| crystal | case | method | remark | result |
|---|---|---|---|---|
| orthorhombic Pca2_1 Hf₀.₅Zr₀.₅O₂ doped with Ge on 6.25% of the cation sites, with uncompensated vacancies on 3.12% of the O sites | stress-free, one quasi-random Hf15Zr15Ge2O62 cell, uniform polarization reversal with oxygen crossing the cation planes, through Pbcm | r2SCAN+rVV10 | not checked against measurements | ΔEsw (switching barrier) 142.5 meV per formula unit; ΔE between final and initial polarization states, E_final − E_initial, with dopants kept on their original sites 1.4 meV per formula unit; Ps along c (ΔP/2) 71.9 μC/cm2 |
| wurtzite AlN with In on 25% of the cation sites, with the dopants filling whole columns along c | stress-free, Al36In12N48 cell, lowest unconstrained path found for polarization reversal in 48 formula units | r2SCAN meta-GGA | not checked against measurements | ΔEsw (switching barrier) 92.2 meV per formula unit |
| Te-substituted Pca2₁ HfO₂, 12.5% of cation sites | stress-free, one quasi-random Hf28Te4O64 cell, uniform polarization reversal with oxygen crossing the cation planes, through Pbcm | HSE06 on r2SCAN+rVV10 geometries | not checked against measurements | ΔEsw (switching barrier) 198.5 meV per formula unit |
| Be,O-codoped wurtzite AlN with 4.17% of the cation sites occupied by Be and 4.17% of the anion sites by O | stress-free, one quasi-random Al46Be2N46O2 cell, uniform polarization reversal through the layered hexagonal structure | DFT (PBEsol) | not checked against measurements | ΔEsw (switching barrier) 194.7 meV per formula unit; ΔE between final and initial polarization states, E_final − E_initial, with dopants kept on their original sites 0.8 meV per formula unit; Ps along c (ΔP/2) 133.2 μC/cm2 |
| scandium-doped Hf₀.₅Zr₀.₅O₂ in the polar Pca2_1 phase, Sc on 6.25% of cation sites with compensating V_O on 1.56% of O sites | (111) film at -1% biaxial strain, one quasi-random Hf15Zr15Sc2O63 cell, lowest unconstrained path found for polarization reversal in 32 formula units | DFT-LDA | not checked against measurements | ΔEsw (switching barrier) 33.6 meV per formula unit |
| lanthanum-doped Hf₀.₅Zr₀.₅O₂ in the polar Pca2_1 phase, La on 6.25% of cation sites with compensating V_O on 1.56% of O sites | (001) film at -2% biaxial strain, one quasi-random Hf15Zr15La2O63 cell, uniform polarization reversal with oxygen crossing the cation planes, through Pbcm | r2SCAN meta-GGA | not checked against measurements | ΔEsw (switching barrier) 136.1 meV per formula unit; ΔE between final and initial polarization states, E_final − E_initial, with dopants kept on their original sites 4.7 meV per formula unit; Ps along c (ΔP/2) 65.0 μC/cm2 |
| wz-GaN:Ca,Ge with 16.7% Ca and 16.7% Ge as percentages of all cation sites | stress-free, one quasi-random Ga32Ca8Ge8N48 cell, uniform polarization reversal through the layered hexagonal structure | r2SCAN meta-GGA | not checked against measurements | ΔEsw (switching barrier) 402.3 meV per formula unit; ΔE between final and initial polarization states, E_final − E_initial, with dopants kept on their original sites -1.3 meV per formula unit; Ps along c (ΔP/2) 124.7 μC/cm2 |
| Sc-doped wurtzite GaN (33.3% of cations replaced), dopants in full columns along [0001] | stress-free, Ga32Sc16N48 cell, lowest unconstrained path found for polarization reversal in 48 formula units | r2SCAN meta-GGA | not checked against measurements | ΔEsw (switching barrier) 86.9 meV per formula unit |
| boron-doped HfO₂ in the polar Pca2_1 phase, B on 12.5% of cation sites with compensating V_O on 3.12% of O sites | stress-free, one quasi-random Hf28B4O62 cell, uniform polarization reversal with oxygen crossing the cation planes, through Pbcm | DFT-LDA | not checked against measurements | ΔEsw (switching barrier) 238.4 meV per formula unit; ΔE between final and initial polarization states, E_final − E_initial, with dopants kept on their original sites -7.8 meV per formula unit; Ps along c (ΔP/2) 79.7 μC/cm2 |
| Sn-substituted Pca2₁ ZrO₂, 18.8% of cation sites | stress-free, one quasi-random Zr26Sn6O64 cell, uniform polarization reversal through the tetragonal structure | r2SCAN meta-GGA | not checked against measurements | ΔEsw (switching barrier) 36.9 meV per formula unit; ΔE between final and initial polarization states, E_final − E_initial, with dopants kept on their original sites 1.6 meV per formula unit; Ps along c (ΔP/2) 38.6 μC/cm2 |
| polar orthorhombic (Pca21) HfO2 with Mg on 3.12% of the cation sites and compensating vacancies on 1.56% of the O sites | (111) film at -2% biaxial strain, one quasi-random Hf31MgO63 cell, uniform polarization reversal with oxygen crossing the cation planes, through Pbcm | DFT-LDA | not checked against measurements | ΔEsw (switching barrier) 142.9 meV per formula unit; ΔE between final and initial polarization states, E_final − E_initial, with dopants kept on their original sites 0.5 meV per formula unit; Ps along c (ΔP/2) 65.1 μC/cm2 |
| wurtzite AlN with Ca on 25% of the cation sites and Hf on 25% of the cation sites | stress-free, one quasi-random Al24Ca12Hf12N48 cell, lowest unconstrained path found for polarization reversal in 48 formula units | r2SCAN+rVV10 | not checked against measurements | ΔEsw (switching barrier) 35.6 meV per formula unit |